Computed values

[GGA-PBE] antiperovskite Sc3BIn (space group Pm-3m): formation enthalpy = -0.42 eV/atom